When tetragonal Cu3Pt2 in P42/m is calculated with PET-OMAD-S (machine-learned potential), the C44 is 75.99 GPa, the ν (Hill average) is 0.369, the speed of sound (longitudinal, polycrystalline) is 4.211 km/s, the transverse wave speed cT in a polycrystalline solid is 1.919 km/s and the Debye temperature (elastic) is 274.9 K.

We ran PET-OMat-S (machine-learned potential) on Ti_Mo (next to 7 Mo, 6 Nb and 1 V) in monoclinic Mo3NbV in C2/c (1-in-18 replacement) and found that its energy of substitution is 0.01 eV.

When a neutral N-on-B antisite in TlBC4N4 in C2/c (40-atom cell) is calculated with HSE06, the calculated max. energy gap near EF is 3.761 eV and the calculated electronic gap between occupied and empty levels is 3.761 eV.

We ran TM on neutral V_Pd in tetragonal Al2CuPd in P4/mmm (32-atom supercell, elemental reference states) (remark: doubtful: it includes the strain energy of another functional's geometry) and found that its energy of formation is 2.03 eV.

We ran BLYP on K substituting for Li (site 1 of 2) in Li3IrO4 in P-1 (1 in 18) (remark: doubtful: the moment doesn't fit the electron count, so bands are partly filled on this k-mesh) and found that its M_tot per cell is 1.329 μ_B and its maximum spin magnetic moment on a single atom is 0.928 μ_B.

We ran r2SCAN+rVV10 on the (110) surface plane of cubic manganese aluminum (MnAl) in Pm-3m (d_slab = 6.2 Å) and found that its workfunction is 4.64 eV.

When hexagonal Ag5Pt(10-10) surface in P-62m (d_slab = 8.5 Å) is calculated with BEEF-vdW, the density of states within about 0.2 eV of the Fermi energy is 0.312 states/eV per atom.

We ran PBEsol on a slab cut parallel to the (100) plane of CaLa2Pd (thickness t ≈ 11 Å (ordered-cell indices), Ba substitution at the outermost Ca sites) and found that its workfunction is 2.54 eV.

When Ni substituting for Sn in Cu3Sn in P63/mmc (1 in 6) is calculated with PBEsol (remark: doubtful), the energy of substitution is 0.61 eV.

When hexagonal Cu3Si2Sr(10-10) surface in P63/mmc (d_slab = 10.4 Å) is calculated with PBEsol, the workfunction is 4.20 eV.

When an ultrathin sheet of monoclinic Bi5S2SbTe7 in Cm (thickness 1 layer) is calculated with HSE06+D3(BJ) (remark: doubtful: it includes the strain energy of another functional's geometry), the formation energy is -0.13 eV/atom.

When tetragonal Mg2N2Zn(110) surface in I4/mmm (d_slab = 13.3 Å) is calculated with rev-vdW-DF2, the ionization potential is 4.56 eV.

When monoclinic Be2CdPbSe6Sn2 in Pm is calculated with PBEsol, the calculated density is 5.708 g/cm^3, the average nearest-neighbor distance is 2.523 Å, the cell parameter a is 8.475 Å, the cell parameter along the b axis is 3.913 Å, the lattice parameter c is 9.292 Å and the angle between the a and c axes of the conventional cell is 97.97 deg.

When tetragonal ordered GaP0.25As0.5Sb0.25 in I-4 is calculated with PBEsol, the directionally averaged hole effective mass (harmonic mean) is 0.080 m0.

When monoclinic CaLa4MgSSe5 in Pm is calculated with r2SCAN, the formation energy is -2.10 eV/atom.

When monoclinic C2OZr3(010) surface in C2/m (d_slab = 4.9 Å) is calculated with HSE06, the density of states within about 0.2 eV of the Fermi energy is 0.215 states/eV per atom.

We ran vdW-DF3-opt1 on orthorhombic InRh2Y2(010) surface in Immm (d_slab = 5.8 Å) and found that its workfunction is 4.01 eV.

When As_N (site 4 of 4) in trigonal CN4VW4 in P3m1 (1-in-16 replacement) is calculated with optB88-vdW, the density of states within about 0.4 eV of the Fermi energy is 0.355 states/eV per atom.

We ran r2SCAN+SOC on tetragonal Hf4Rh5Sc(110) surface in P4/mmm (d_slab = 6.9 Å) (remark: doubtful: it includes the strain energy of another functional's geometry) and found that its surface formation energy is 1.63 J/m2.

We ran r2SCAN+D3(BJ) on neutral Li_i in monoclinic ordered CdS0.5Se0.5 in Pm (periodic cell with 24 atoms) and found that its calculated max. energy gap near EF is 1.187 eV and its calculated electronic gap between occupied and empty levels is 0.000 eV.

When I_Te (site 2 of 2) in trigonal ordered WSSe0.5Te0.5 in P3m1 (1-in-6 replacement) is calculated with rVV10 (remark: doubtful), the calculated max. energy gap near EF is 0.206 eV.

When orthorhombic AgAu11Nb4 in Fmm2 (dopants close together) is calculated with HSE06, the density of states within about 0.4 eV of the Fermi energy is 0.458 states/eV per atom.

When monoclinic CNbV in C2/m is calculated with LDA, the density of states within about 0.4 eV of the Fermi energy is 0.644 states/eV per atom.

We ran SevenNet-l3i5 (machine-learned potential) on neutral V_Si in orthorhombic antiperovskite Ba3OSi (40-atom supercell, elemental reference states) (remark: doubtful: it relaxed to a cell whose proportions differ from the given one's by over 8%) and found that its energy of formation is 0.22 eV.

We ran HISS on neutral Sn_C in orthorhombic CSnTi3 in Cmcm (periodic cell with 30 atoms) (remark: doubtful: the average over energy may be far from the value at the Fermi level itself, and can even change the other way) and found that its density of states within about 0.4 eV of the Fermi energy is 0.444 states/eV per atom.

When neutral Al_In in orthorhombic ordered In0.25Al0.75P0.5Sb0.5 in Cmm2 (32-atom supercell, elemental reference states) is calculated with r2SCAN+rVV10 (remark: doubtful: it includes the strain energy of another functional's geometry), the energy of formation is -0.38 eV.

When neutral v_N in hexagonal N6NbTa2V3 in P-6 (36-atom supercell, elemental reference states) is calculated with HSE06 (remark: doubtful: it includes the strain energy of another functional's geometry), the energy of formation is 3.55 eV.

We ran r2SCAN on monoclinic ordered CuAlS0.5Te1.5 in C2 and found that its electron effective mass is 0.22 m0.

We ran PBEsol on Se_B in hexagonal tantalum diboride (1-in-16 replacement) and found that its density of states within about 0.4 eV of the Fermi energy is 0.359 states/eV per atom.

We ran HSE06 on tetragonal Cu2InRh(100) surface in I-4m2 (d_slab = 5.8 Å) (remark: doubtful: it includes the strain energy of another functional's geometry) and found that its surface formation energy is 1.39 J/m2.

We ran HSE03+SOC on trigonal GaNi4SbZr2(10-10) surface in P-3m1 (d_slab = 7.1 Å) and found that its workfunction is 3.72 eV.

We ran HSE06 on neutral H_i in monoclinic ordered Zr0.5Ti0.5GeO4 in Cm (36-atom supercell, elemental reference states) and found that its energy of formation is 0.43 eV.